DFT results

rhombohedral TlAu3Rb2As2 in R-3m | r2SCAN+rVV10 | calculated VBM–CBM gap 0.5 eV
tetragonal CrK2F4 in I4/mmm | HSE06 | calculated VBM–CBM gap 1.6 eV
orthorhombic NiAgSr3O5 in Imm2 | r2SCAN | calculated VBM–CBM gap 0.6 eV
tetragonal ZnCdS2 in I-42d | DD-RSH-CAM with spin-orbit coupling | calculated VBM–CBM gap 3.2 eV
double perovskite CrSr2SbO6 in C2/m | r2SCAN | calculated VBM–CBM gap 1.7 eV
monoclinic SnAu5K4 in C2/m, nonmagnetic calculation | r2SCAN | calculated VBM–CBM gap 0.0 eV
tetragonal LuSF in P4/nmm | HSE06 | calculated VBM–CBM gap 2.4 eV
MnTeO4 in P21/c | PBE+U | calculated VBM–CBM gap 0.3 eV